We ran harmonic transition-state theory on optB88-vdW//rev-vdW-DF2 on the reaction Ni(Me-amd)2* + H* → Ni(Me-amd)* + HMe-amd* on Al-terminated Ni2Al3(10-11) (HMe-amd: N,N'-dimethylacetamidine, Me-amd: N,N'-dimethylacetamidinate) (remark: the same calculation in rev-vdW-DF2 missed its lab check on barriers; the saddle is only one stage's, and another may be higher; a lower path, on which other bonds change too, may exist; the barrier may be far too high, as the path may not begin at the reactant's lowest pose; DFT didn't follow the whole path) and found that its common logarithm of the rate constant of the forward reaction in s⁻¹ per site, at 200 °C and unit coverages is -3.7, its common logarithm of the rate constant of the forward reaction in s⁻¹ per site, at 300 °C and unit coverages is -0.9, its common logarithm of the rate constant of the forward reaction in s⁻¹ per site, at 400 °C and unit coverages is 1.0 and its lg(k_rev/s⁻¹) at 300 °C, site-normalised, unit coverages is -3.6.

When an O atom (neighbours Ga at 1.89 Å (which has 5 O), Ga at 1.91 Å (5 O), Zn at 2.09 Å (4 O), Zn at 2.32 Å (5 O); 3.71 Å from the defect) at an O vacancy (charge +2; the missing O was bonded to 1 Ga and 3 Zn; nearest metals Ga at 2.1 Å, Zn at 2.7 Å, Zn at 2.8 Å, Zn at 2.9 Å and Ga at 3.2 Å) in amorphous Ga-Zn-O with Ga:Zn = 1:1 (1 eV broadening, energy scale calibrated to ZnO's measured peak) is calculated with r2SCAN with a full core hole (remark: not checked against measurements; a learned potential made the glass; includes a lasting rearrangement of the glass), the O K-edge absorption intensity at the top of peak 1 of 2 (as a cross section) is 1.29 Mb and the X-ray absorption cross-section σ at the 2nd of 2 O K-edge peaks is 0.69 Mb.

When an O atom (neighbours Zn at 1.97 Å (which has 4 O), Zn at 2.02 Å (4 O), In at 2.15 Å (5 O), In at 2.32 Å (5 O)) in amorphous In-Zn-O with In:Zn = 1:1 (defect-free, quenched sample 5, 1 eV broadening, energy scale calibrated to ZnO's measured peak) is calculated with r2SCAN with a full core hole (remark: not checked against measurements; a learned potential made the glass), the O K-edge absorption intensity at the top of peak 1 of 3 (as a cross section) is 0.98 Mb, the X-ray absorption cross-section σ at the 2nd of 3 O K-edge peaks is 0.88 Mb and the absolute height of the 3rd of 3 oxygen K-edge absorption peaks is 0.51 Mb.

When a regular Si-O bond in the near-interface region of SiO2 on the (001) surface of Si0.5Ge0.5 strained to Si (0.8 Å into the amorphous SiO2 from interface 1, total charge 0, reaction: Si-O + HF → Si-F + H-O) is calculated with r2SCAN+rVV10 (remark: one path at one site in one model; an end point may not be fully relaxed; not checked against measurements), the initial-state energy relative to the isolated neutral site and gas-phase HF is -0.35 eV, the saddle-point energy relative to the neutral site and HF at infinite separation is 1.36 eV and the E_FS − E(site⁰) − E(HF, gas) is 0.95 eV.

We ran RPBE//rev-vdW-DF2 on the reaction RhH(CO)4* → Rh(CO)4* + H* on Rh(111) precovered with 6.0 NH per nm² (1.01 nm² cell) (remark: a bond is so stretched that an adsorbate may be little more than its pieces; the layer rearranges into a higher form than its reference, and a lower one may exist; an adsorbed state may be short-lived; it may split as it lands; the top lies below the separated reactants or products) and found that its activation energy from the adsorbed reactant is -0.03 eV.

When Ga2S2Se quintuple layer of α-In2Se3 type (Se-Ga-S-Ga-S from the top) (relaxed from a polar start, fourfold metal below and sixfold above) is calculated with r2SCAN+rVV10 (remark: not checked against measurements), the VBM at Γ relative to the vacuum level above is -6.349 eV and the vacuum-aligned CBM at the Gamma point (top-side vacuum reference) is -4.917 eV.

We ran HSE06 on the Al_Ga–Mn_Ga complex in GaN (gallium nitride) (charge -1, spin 5/2, about C1 symmetry, nucleus: Ga with 4 N at 1.90 to 1.96 Å, 3.2 Å from the atom with the most spin) and found that its C_Q(⁶⁹Ga) is -12.9 MHz, its asymmetry parameter η is 0.23, its site spin magnetisation (Voronoi-cell integration) is 0.009 electrons, its s-orbital spin population in the atom's PAW sphere is 0.002 electrons, its net p-electron spin within the atom's projector augmented-wave sphere is 0.003 electrons and its d-orbital spin population in the atom's PAW sphere is 0.003 electrons.

When interstitial Cr diffusion in cubic indium oxide (path: the lowest for long-range travel, charge +3) is calculated with r²SCAN (remark: depends on the cell's size; not checked against measurements), the migration energy barrier is 1.66 eV.

We ran r²SCAN on an O atom (neighbours Ga at 1.85 Å (which has 4 O), Ga at 1.86 Å (5 O), In at 2.20 Å (4 O); 3.64 Å from the defect) at an O vacancy holding one H (charge 0; as H on metal; the missing O was bonded to 1 In and 3 Ga; nearest metals Ga at 1.4 Å, Ga at 2.2 Å, In at 2.3 Å, Ga at 2.7 Å and Ga at 3.3 Å) in amorphous In-Ga-O with In:Ga = 1:2 (remark: not checked against measurements; a learned potential made the glass; it may ionize in a larger cell; this form is never the stable one in HSE06) and found that its A_iso(¹⁷O) is -76.1 MHz, its ¹⁷O hyperfine principal value (smallest in magnitude) is -69.6 MHz, its intermediate-magnitude ¹⁷O A-tensor principal component is -69.9 MHz and its ¹⁷O hyperfine tensor eigenvalue of greatest magnitude is -88.7 MHz.

We ran HSE06 on a nitrogen dangling bond with three Ga neighbours plus an added F atom, near the interface of SiO2 grown on the polar faces of GaN (1.0 Å into the GaN from interface 2, the N face, (000-1), of GaN against SiO2) (remark: one site in one model; the passivant doesn't stay bonded at the defect; the defect moves or rebonds away from this site; this method missed its lab check) and found that its A_iso(14N) of the atom with the highest spin population, q = -1 is 35.6 MHz.

When an O atom (bonded to 1 Si at 1.66 Å and 2 Hf at 2.14 to 2.44 Å; 1.7 Å from the defect's centre; 0.4 Å into the amorphous HfO2 from the SiO2/HfO2 interface nearest the channel's upper face) at an O vacancy (charge 0; 0.1 Å into the amorphous HfO2 from the SiO2/HfO2 interface nearest the channel's upper face) in a stack of Si(001)/SiO2/HfO2 stack is calculated with HSE06 (remark: one small model of the interface; includes a wider rearrangement of the stack; atoms move off their sites), the ground-state intrinsic atomic orbital charge q_IAO of O is -0.89 e.

When Cu on Ti's site in rutile TiO2 (P42/mnm) (charge -3) is calculated with r²SCAN (remark: such values missed their lab check), the initial-state chemical shift of the O 1s binding energy with respect to the defect-free host, averaged over 2 atoms located 2.0 Å from the center of the defect is 0.15 eV, the initial-state chemical shift of the O 1s binding energy with respect to the defect-free host, averaged over 4 atoms located 2.1 Å from the center of the defect is -0.12 eV and the initial-state chemical shift of the O 1s binding energy with respect to the defect-free host, averaged over 4 atoms located 3.5 Å from the center of the defect is 0.01 eV.

When a single indium adatom on a bare MgO(100) surface is calculated with r2SCAN+rVV10 (remark: this method missed its lab check on barriers; the search for paths was incomplete), the minimum activation energy for surface diffusion by hopping is 0.042 eV.

When P bound to the Ni vacancy in Ni3Si (trinickel silicide) (Pm-3m) (P next to 11 Ni and 1 Si, one Si atom moved from its own site to a site of Ni, including the vacancy's formation, P taken from PH3 with release of H2, removed Ni referred to the pure element) is calculated with r2SCAN+rVV10 on rescaled r2SCAN geometries (remark: not checked against measurements), the E_sol (no ZPE) is 0.23 eV and the solution energy with zero-point vibrational energy (ZPVE) evaluated at the r2SCAN level is 0.04 eV.

We ran HSE06 ΔSCF on r2SCAN+rVV10 geometries on a C atom (bonded to 2 H, C and Zn) of intact adsorbed ZnEt2 on pristine surface of amorphous Al2O3 (coverage 0.90 per nm²) (remark: not checked against measurements; one small patch, and a learned potential made the glass; at best metastable, as a reacted form is lower; a bond of the surface opens) and found that its carbon 1s core-level binding energy shift relative to C with 2 H, C and Zn neighbours in gaseous diethylzinc is -0.53 eV.

We ran PBEsol on randomly distributed substitutional Ga on W sites in W (tungsten) (Im-3m) (3.0 per 100 lattice sites) and found that its d_min(Ga–Ga) is 2.76 angstrom, its minimum Ga–W nearest-neighbor distance is 2.72 angstrom and its d_min(W–W) is 2.66 angstrom.

We ran PBEsol on the band of the antisymmetric deformation of CH3 bonded to Ga (2 modes per cell) at the reacting site after the step O-GaMe2* + H2O → O-GaMe(OH)* + CH4 (earlier: GaMe3 binds at O-H and loses Me as CH4) on amorphous InGaZnO4 surface model (OH coverage = 6.9 nm⁻²) (1.2 nm² cell) (remark: not checked against measurements; one small patch, and a learned potential made the glass; the product may have lower forms; rough, from few k-points) and found that its in-plane infrared intensity I_x + I_y per cell is 3.4 km/mol.

When a C atom (in C7H12HfN; bonded to H, 2 C and Hf; one of 5 alike) of the adsorbed product of the step O-Hf(C5H5)(NMe2)2* + H2 → O-HfH(C5H5)(NMe2)* + HNMe2 (earlier: HfCp(NMe2)3 binds at O-H and loses NMe2 as HNMe2) on OH-terminated α-cristobalite SiO2(101) bearing 4.9 single Si–OH groups per square nanometer (coverage 0.61 per nm²) is calculated with HSE06 ΔSCF on r2SCAN+rVV10 geometries (remark: not checked against measurements; the product may have lower forms), the C 1s chemical shift ΔE_b against C with H, 2 C and Hf neighbours in HfCp(NMe2)3 vapour is 0.37 eV.

We ran HSE06 on an O atom (bonded to 2 Si at 1.60 to 1.67 Å with an angle of 119°; 4.6 Å from the defect's centre; 1.8 Å into the amorphous SiO2 from the interface) at an O vacancy with 2 La in place of Hf and Zr beside it (charge 0; 0.8 Å into the orthorhombic Hf0.5Zr0.5O2 from the interface) in a stack of o-Hf0.5Zr0.5O2(100)/a-SiO2 heterostructure (remark: one small model of the interface; the alloy is an ordered stand-in; includes a wider rearrangement of the stack; atoms move off their sites) and found that its ground-state intrinsic atomic orbital charge q_IAO of O is -0.90 e.

We ran r²SCAN on gallium-doped rocksalt ZnO, dopant site fraction 4.17%, compensating cation-vacancy site fraction 2.08% (stress-free, one quasi-random Zn45Ga2O48 cell) (remark: the same calculation in r2SCAN+rVV10 missed its lab check) and found that its energy difference from the wurtzite phase, E − E_wurtzite is 178.6 meV per formula unit.

We ran RPBE//r2SCAN+rVV10 on the etch reaction CuCl(s) + 2 CO(g) → CuCl(CO)2(g) of periodic bulk crystal of CuCl (F-43m) (remark: only r2SCAN+rVV10 has a lab check's verdict) and found that its overall reaction energy per removed atom is -0.82 eV.

When near-interfacial V_O defect containing 2 added H atoms, m-HfO2(001) on a-SiO2 (0.7 Å into the monoclinic HfO2 from interface 1) is calculated with HISS (remark: one site in one model; not checked against measurements), the passivation reaction energy (negative if exothermic) exchanging atoms with H2 molecules (Fermi level at mid-gap of monoclinic HfO2) is -0.65 eV.

When gaseous CdI (name: cadmium monoiodide) is calculated with binary-encounter-Bethe (BEB) theory on G0W0 levels//ωB97X-D3(BJ) (remark: not checked against measurements), the Maxwellian electron-impact ionization rate coefficient at T_e = 2 eV is 8.9e-16 m³/s, the Maxwellian electron-impact ionization rate coefficient at T_e = 3 eV is 5.4e-15 m³/s, the Maxwellian electron-impact ionization rate coefficient at T_e = 5 eV is 2.6e-14 m³/s and the Maxwellian electron-impact ionization rate coefficient at T_e = 10 eV is 1e-13 m³/s.

When an atomic N adsorbate on a bare amorphous HfO2 slab (coverage 0.84 per nm²) is calculated with r2SCAN+rVV10 (remark: one small patch, and a learned potential made the glass; a bond of the surface opens), the deformation energy of the substrate is 2.87 eV, the adsorbate-surface interaction energy E_int at the adsorbed geometry is -4.87 eV, the E_ads,nl (nonlocal dispersion part of the adsorption energy) is -0.11 eV, the ΔZPE of adsorption is 0.11 eV and the highest-frequency harmonic mode of the adsorbate is 1141 cm-1.

When hexagonal ZnO (P63mc) with Bi substituting for 2.78% of the Zn atoms (1.2×10²¹ cm⁻³) (periodic array of neutral dopants, at the undoped r2SCAN lattice, no spin-orbit coupling) is calculated with TASK on r2SCAN geometries (remark: not checked against measurements; one dopant per cell can't show mixed charge states), the n/N_D is 1.

We ran transition-state theory with Eckart tunneling on PBE0-D3(BJ)//ωB97X-D3(BJ) on the gas-phase abstraction Pt(CH3)3Cp + NH2 → Pt(CH2)(CH3)2Cp + NH3 (remark: not checked against measurements) and found that its log10 rate constant (cm3 molecule-1 s-1, 100 °C, high-P limit) is -14.4, its log10 rate constant (cm3 molecule-1 s-1, 200 °C, high-P limit) is -14.2, its log10 rate constant (cm3 molecule-1 s-1, 300 °C, high-P limit) is -14.1 and its log10 rate constant (cm3 molecule-1 s-1, 400 °C, high-P limit) is -13.9.

When an Y_Si center in zinc-blende Si0.5Ge0.5 (an ordered alloy, charge 0, spin 1/2, about Cs symmetry, nucleus: Si with 4 Ge at 2.37 to 2.42 Å, 2.37 Å from the atom with the most spin, mean of 2 alike) is calculated with PBEsol on HSE06 geometries (remark: sensitive to the k-mesh), the site spin magnetisation (Voronoi-cell integration) is 0.016 electrons.

When Hf0.5Zr0.5O2 (polar orthorhombic Pca2₁) doped with Lu on 6.25% of the cation sublattice and charge-balanced by vacancies on 1.56% of O sites ((111) film at 0% biaxial strain, one quasi-random Hf15Zr15Lu2O63 cell, uniform polarization reversal with the polar and spacer layers swapping roles) is calculated with r²SCAN (remark: not checked against measurements), the ferroelectric switching barrier is 49.5 meV per formula unit, the reaction energy of polarization switching, E_final − E_initial, without dopant rearrangement is 13.4 meV per formula unit and the half the switched polarization along c is 47.5 μC cm⁻².

When one HF molecule in amorphous GeS2 network (at one cell's bottleneck, centred 3.3 Å from the nearest atom of the undisturbed glass, closest contact H to S 2.70 Å, at the transition state) is calculated with r2SCAN+rVV10 (remark: a learned potential made the glass), the q_Bader(molecule) is -0.04 e, the intramolecular bond distance is 0.936 angstrom, the maximum atomic displacement of the glass is 0.08 angstrom and the glass-network distortion energy ΔE_dist is 0.01 eV.

When B on Al's site next to Hf on Al's site in wurtzite AlN (P63mc) (in its lowest form at each charge) is calculated with DD-r2SCAN (remark: not checked against measurements), the lowest principal value of the force dipole tensor at defect charge q = +1, Fermi level at the top of the valence band (positive when it dilates the crystal) is -5.7 eV, the second-largest principal value of the elastic dipole tensor P_ij at q = +1 with the Fermi level at the valence band edge (positive sign for expansion) is -3.8 eV and the most positive principal value of the elastic dipole tensor for charge state +1, Fermi level pinned at the VBM (positive for an expansive defect) is -0.6 eV.

When the Nb_Zr–F_i complex in monoclinic zirconia (P21/c) (charge -1, spin 1/2, about C1 symmetry, nucleus: O with 3 Zr at 2.16 to 2.26 Å and 1 Nb at 2.19 Å, 2.19 Å from the atom with the most spin) is calculated with HSE06, the smallest-magnitude principal value of the ¹⁷O hyperfine tensor is 4.00 MHz, the ¹⁷O principal hyperfine coupling constant (middle by magnitude) is 4.67 MHz, the ¹⁷O A-tensor eigenvalue of largest magnitude is -6.65 MHz and the A_iso^core(¹⁷O) is 1.64 MHz.

When the reaction AlCl3 → AlCl2* + Cl* (dissociative adsorption) on bare TiN(100) facet (1.16 nm² cell) is calculated with r2SCAN+rVV10, the ΔZPE of the transition state relative to the separated reactants is 0.02 eV and the change in the product's energy relative to the separated reactants on including ZPE is 0.02 eV.